{"formula": "AsO2(OH)²⁻ ion in water solution", "case": "trigonal pyramidal, spin multiplicity 1", "xc": "B3LYP-D4/C-PCM with no outer waters", "bond length from As to oxo [Å]": 1.741, "bond length from As to hydroxide [Å]": 1.961}